Simulation summary

Q: What does r²SCAN+rVV10 give for a small electron polaron in Cd<sub>2</sub>HgTe<sub>2</sub>Se [Cmc2<sub>1</sub>] (remark: no self-trapped carrier was found)?
A: The trapping energy is 0.00 eV.

Task: estimate the r²SCAN with HSE06 band edges result for the N vacancy (V<sub>N</sub>) in MoN<sub>2</sub> (molybdenum dinitride) [P6<sub>3</sub>/mmc].
Answer: zero phonon line (electron capture at charge 0) 0.92 eV, relaxation energy (electron capture at charge 0) 0.09 eV, mean phonon energy (electron capture at charge 0) 54 meV, lower bound on the Huang Rhys factor (electron capture at charge 0) 1.6, classical barrier to nonradiative capture (electron capture at charge 0) 2.06 eV and emission peak if radiative (electron capture at charge 0) 0.84 eV

Q: What does r²SCAN+rVV10 with HSE06 band edges give for substitutional Sb on the Sn site (Sb<sub>Sn</sub>) in Sn<sub>2</sub>Mg<sub>2</sub>As<sub>3</sub>P [C2] (in the growth limit that most favours this defect)?
A: The formation energy with Fermi level at valence band top (charge +1) is 0.19 eV, the formation energy with Fermi level at valence band top (charge 0) is 1.40 eV and the formation energy with Fermi level at valence band top (charge -1) is 2.99 eV.

Task: estimate the r2SCAN result for the NiCrAs<sub>2</sub> (100) surface [Pnnm] (As-terminated, with CrNi beneath).
Answer: work function 5.0 eV

Q: What does r2SCAN give for the GaMnTi<sub>2</sub> (001) surface [P4/mmm] (Ga-terminated, with Ti beneath)?
A: The work function is 4.0 eV.

Task: estimate the r2SCAN result for the (101) face of tetragonal B2C2Er [P4/mbm] (top layer BC, then BC).
Answer: work function 4.0 eV

Task: estimate the r²SCAN+rVV10 with HSE06 band edges result for substitutional Cl on the S site (Cl<sub>S</sub>) in CdI2-type hafnium disulfide (in the growth limit that most favours this defect) (remark: further charges may be stable).
Answer: formation energy with Fermi level in mid gap -0.40 eV

Q: What does r²SCAN with HSE06 band edges give for substitutional Co on the Ba site (Co<sub>Ba</sub>) in Ba<sub>4</sub>B<sub>2</sub>ON<sub>4</sub> [Cmce] (8f site, fractional coordinates 0, 0.19, 0.31)?
A: The unpaired electrons (charge +1) is 4, the unpaired electrons (charge 0) is 3, the unpaired electrons (charge -1) is 2, the unpaired electrons (charge -2) is 1 and the unpaired electrons (charge -3) is 0.00.

Q: What does r²SCAN with HSE06 band edges give for the Ca vacancy (V<sub>Ca</sub>) in Zr<sub>2</sub>CaTeO<sub>8</sub> [Cmmm] (remark: further charges may be stable)?
A: The zero phonon line (electron capture at charge -1) is 2.55 eV, the relaxation energy (electron capture at charge -1) is 1.58 eV, the mean phonon energy (electron capture at charge -1) is 56 meV, the lower bound on the Huang Rhys factor (electron capture at charge -1) is 28.4, the classical barrier to nonradiative capture (electron capture at charge -1) is 0.15 eV and the emission peak if radiative (electron capture at charge -1) is 0.97 eV.

Task: estimate the r2SCAN result for the Al<sub>10</sub>Ru<sub>2</sub>Ca (001) surface [Cmcm] (Al-terminated, with Al and Ru<sub>2</sub>Al<sub>2</sub> beneath and, on the other side, CaAl<sub>4</sub>-terminated, with Al beneath).
Answer: mean surface energy 1.31 J/m² and mean tensile surface stress averaged over directions 1.7 N/m

Task: estimate the r²SCAN with HSE06 band edges result for the F vacancy (V<sub>F</sub>) in MgSrSbF [P4/nmm].
Answer: zero phonon line (hole capture at charge 0) 1.23 eV, relaxation energy (hole capture at charge 0) 0.56 eV, mean phonon energy (hole capture at charge 0) 19 meV, lower bound on the Huang Rhys factor (hole capture at charge 0) 28.9, classical barrier to nonradiative capture (hole capture at charge 0) 0.20 eV and emission peak if radiative (hole capture at charge 0) 0.67 eV

Task: estimate the HSE06 result for the ordered In<sub>0.5</sub>Ga<sub>1.5</sub>O<sub>3</sub> (010) surface [P-1] (O-terminated, with InGaO<sub>3</sub> beneath, from the bulk band edges).
Answer: ionization energy 7.7 eV

Task: estimate the r²SCAN with HSE06 band edges result for La on Sr's site in Sr2RhTaO6 [I4/m] (in the growth that favours it most) (remark: further charges may be stable).
Answer: formation energy with Fermi level in mid gap 0.31 eV

Task: estimate the r2SCAN result for the ordered Cd<sub>0.25</sub>Zn<sub>0.75</sub>O (010) surface [Pmn2<sub>1</sub>] (Zn<sub>2</sub>O<sub>2</sub>-terminated, with O beneath).
Answer: outer atoms move out from slab middle (Zn) -0.33 Å and outer atoms move out from slab middle (O) -0.04 Å

Task: estimate the HSE06 result for a (110)-oriented surface of NaYO<sub>2</sub> (sodium yttrium oxide) [C2/c] (Na-terminated, with O beneath, from the bulk band edges).
Answer: ionization energy 5.4 eV

Task: estimate the r²SCAN+U+rVV10 result for IrMnCl<sub>6</sub> [C2].
Answer: calculated band gap 0.0 eV